DFT results

α-cristobalite SiO$_{2}$(101) with 4.9 Q³ silanols/nm², C atom (in C4H12N2Sn; bonded to 3 H and N; C-N 1.46 Å; one of 3 alike) of the adsorbed product of the step O-Sn(NMe2)3* + H → O-Sn(NMe2)2* + HNMe2 (earlier: Sn(NMe2)4 binds at O-H and loses NMe2 as HNMe2), adsorbed at an areal density of 0.61/nm² by r2SCAN ΔSCF on r2SCAN+rVV10 geometries (remark: not checked against measurements; the product may have lower forms) => XPS chemical shift of C 1s relative to carbon bonded to 3 H and N in gaseous tetrakis(dimethylamino)tin 0.40 eV, initial-state component of the C 1s chemical shift with respect to C with one N and 3 H neighbours in tetrakis(dimethylamido)tin(IV) vapour 1.00 eV, final-state (screening) part of the C 1s shift (relative to C bonded to 3 H and N in gaseous Sn(NMe2)4) -0.60 eV